Simulation summary

We ran r²SCAN+rVV10 on the reaction CH3* + H* → CH4(g) (recombinative desorption) at two top atoms that surface each other across a trough (Ge-CH3 and Ge-H) on otherwise H-covered Si(110) (1.25 nm² cell) (remark: this method missed its lab check on barriers; a state with two lone dangling bonds may have a lower, spin-polarized form) and found that its activation barrier (from the start of the path) is 2.40 eV and its reverse barrier (from the adsorbed products) is 1.18 eV.
We ran rev-vdW-DF2//r²SCAN+rVV10 on the etch step *Hf + *OH + HI(g) → *Hf-I + H2O(g) (HI turning OH into H2O) on aminated monoclinic HfO2(001), with 3.8 bridging NH2 and 3.8 bridging OH per nm² (1.06 nm² cell) (remark: not checked against measurements; the surface is metastable, as it has a lower form) and found that its activation barrier (from the adsorbed state) is 0.10 eV and its transition-state energy (relative to the separated reactants) is -0.15 eV.
We ran ωB97M-V//r²SCAN+rVV10 on the reaction O-Hf(NEtMe)3* + N2H4 → O-Hf(NEtMe)2(NHNH2)* + HNEtMe (co-reactant's ligand exchange; following O-H* + Hf(NEtMe)4 → O-Hf(NEtMe)3* + HNEtMe; the grafted Hf is bonded to one O and one OH of the surface) on α-cristobalite SiO2(101) with 4.9 Q3 silanols (single Si-OH) per nm² (cell cross-section 1.63 nm² parallel to the surface) (remark: r2SCAN+rVV10 missed its lab check on barriers; a barrierless path may exist; a higher saddle may lie on the way; a lower path may exist) and found that its activation barrier (from the adsorbed state) is 1.25 eV and its transition-state energy (relative to the separated reactants) is 0.26 eV.
When the reaction Si-Si + H2O → Si-OH + H-Si of one molecule with one Si-Si bond in a-SiO_x with x = 1.75 (simulation cell: Si40O70) (bond with the minimum transition-state energy among those sampled) is calculated with rev-vdW-DF2 on r²SCAN+rVV10 geometries (remark: barely checked against measurements; the glass is a bond-switching model; probably about 0.2 eV too low, to judge by coupled cluster on molecules), the activation barrier (from the molecule's lowest state beside the bond) is 1.99 eV.
When the reaction HfI4 → HfI3* + I* (with one of the surface's OH pulled off it and onto the Hf in the product's settled form) on Cu2O(100) with 5.6 bridging OH per nm² (a model of copper's native oxide) (1.43 nm² cell) is calculated with r²SCAN+rVV10 (remark: this method missed its lab check on barriers; a lower path may exist; includes a rearrangement of the surface; the saddle covers only part of the step), the activation barrier (from the adsorbed state) is 0.42 eV.
When the reaction C3H9OSi* + H2 → C3H10OSi + H* at a full inhibitor layer of chlorotrimethylsilane (bound by SiMe3Cl + H* → SiC3H9* + HCl; 2.7 per nm²) on amorphous Al2O3 with 7.2 OH per 100 Å² of surface (cell footprint 1.11 nm²) is calculated with optB88-vdW//r²SCAN+rVV10 (remark: r2SCAN+rVV10 missed its lab check on layers' densities and losses; one patch of a glass that a learned potential made; the slab has a lower form), the activation barrier (from the adsorbed state) is 1.84 eV and the transition-state energy (relative to the separated reactants) is 1.74 eV.
We ran r²SCAN+rVV10 on the etch step F2(g) → F (near the surface, with no covalent bond to it) + F (on its neighbour Si), with the surface's C-Si parted (the first reaction of F2 near the C-Si back bond of (*Si)3CF) on 4H-SiC(000-1), with one F on each top C atom (simulation cell with a 0.98 nm² cross-section parallel to the surface) (remark: this method missed its lab check on barriers; another bond may react more easily; on the hexagonally stacked one of this polytype's two terraces) and found that its activation barrier (from the adsorbed state) is 0.98 eV, its transition-state energy (relative to the separated reactants) is 0.87 eV, its reverse barrier is 1.55 eV and its overall barrier (largest rise from any state to a later one) is 0.98 eV.
We ran RPBE//r²SCAN+rVV10 on the reaction GeH4(g) → GeH3* + H* (dissociative adsorption) at two neighbouring atoms of a step's edge (bare Si and bare Si) on otherwise H-saturated Si(001)(2×1) containing SB steps without rebonding (cell cross-section 4.73 nm² parallel to the surface) (remark: r2SCAN+rVV10 missed its lab check on barriers; a spin crossing wasn't calculated) and found that its activation barrier (from the adsorbed state) is 0.15 eV, its transition-state energy (relative to the separated reactants) is 0.34 eV, its reverse barrier is 2.14 eV and its overall barrier (largest rise from any state to a later one) is 0.34 eV.
When the reaction Ru(cymene)(chd) → Ru(chd)* + cymene* (Ru(cymene)(chd) = (1,3-cyclohexadiene)(p-cymene)ruthenium) on bare C54-TiSi2(001) (1.57 nm² cell) is calculated with rev-vdW-DF2//r²SCAN+rVV10 (remark: r2SCAN+rVV10 missed its lab check on barriers; a higher saddle may lie on the way; a lower path may exist; its electronic state is in doubt; other bonds change too; the adsorbed molecule has a nearly broken bond; the saddle covers only part of the step; the saddle may be that of another motion; the slab has a lower form), the activation barrier (from the adsorbed state) is 0.80 eV.
We ran r²SCAN+rVV10 on the reaction Ru(chd)(CO)3 → Ru(chd)(CO)2* + CO (Ru(chd)(CO)3 = tricarbonyl(1,3-cyclohexadiene)ruthenium) on amorphous Ta2O5 with 4.7 OH per 100 Å² of surface (cell footprint 1.27 nm²) (remark: this method missed its lab check on barriers; a lower path may exist; one patch of a glass that a learned potential made; the slab has a lower form) and found that its activation barrier (from the adsorbed state) is 1.62 eV and its transition-state energy (relative to the separated reactants) is 0.51 eV.
We ran ωB97M-V//r²SCAN+rVV10 on the reaction NH2* + imidazole → N2C3H3* + NH3 on a-Si3N4 with an areal density of 4.3 per nm² for NH2 and 4.3 per nm² for NH (cell footprint 1.16 nm²) (remark: r2SCAN+rVV10 missed its lab check on barriers; its edge-sharing tetrahedra may be unusually reactive; one patch of a glass that a learned potential made; other bonds change too; the slab has a lower form) and found that its activation barrier (from the adsorbed state) is 1.64 eV and its transition-state energy (relative to the separated reactants) is 0.68 eV.
We ran optB88-vdW//r²SCAN+rVV10 on the reaction SiH(NMe2)3 → Si(NMe2)3* + H* (SiH(NMe2)3 = tris(dimethylamino)silane) on clean Cu(111) (cell footprint 0.88 nm²) (remark: r2SCAN+rVV10 missed its lab check on barriers) and found that its activation barrier (from the adsorbed state) is 0.27 eV and its transition-state energy (relative to the separated reactants) is -0.63 eV.
We ran optB88-vdW//r²SCAN+rVV10 on the reaction SiMe3Cl → C3H8ClSi* + H* (by C-H scission; SiMe3Cl = chlorotrimethylsilane) on clean Ru(0001) (cell footprint 1.01 nm²) (remark: r2SCAN+rVV10 missed its lab check on barriers) and found that its activation barrier (from the adsorbed state) is 0.72 eV and its transition-state energy (relative to the separated reactants) is -0.04 eV.
When the reaction C6H17N2Si* + H2O → SiMe2(NMe2)2 + OH* at a full inhibitor layer of bis(dimethylamino)dimethylsilane (bound by SiMe2(NMe2)2 → SiC6H17N2* + ½ H2; 2.0 per nm²) on clean Mo(110) (cell footprint 1.54 nm²) is calculated with RPBE//r²SCAN+rVV10 (remark: r2SCAN+rVV10 missed its lab check on layers' densities and losses; includes a rearrangement of the surface), the activation barrier (from the adsorbed state) is 0.48 eV.
When the etch step HF(g) → F (on 3 Co) + H (on 3 Co) (HF breaking its H-F bond) on clean Co(0001) (simulation cell with a 0.84 nm² cross-section parallel to the surface) is calculated with rev-vdW-DF2//r²SCAN+rVV10 (remark: not checked against measurements), the activation barrier (from the adsorbed state) is 0.47 eV, the transition-state energy (relative to the separated reactants) is 0.32 eV, the reverse barrier is 1.19 eV and the overall barrier (largest rise from any state to a later one) is 0.47 eV.
We ran HSE06-D3(BJ)//r²SCAN+rVV10 on the reaction O-H* + Ge2H6 → O-GeH3* + GeH4 on a-Si2N2O (NH2: 1.7 nm⁻², OH: 3.4 nm⁻², NH: 3.4 nm⁻²) (cell footprint 1.18 nm²) (remark: r2SCAN+rVV10 missed its lab check on barriers; a lower path may exist; its edge-sharing tetrahedra may be unusually reactive; one patch of a glass that a learned potential made; the saddle may be that of another motion; the slab has a lower form) and found that its activation barrier (from the adsorbed state) is 1.79 eV and its transition-state energy (relative to the separated reactants) is 1.18 eV.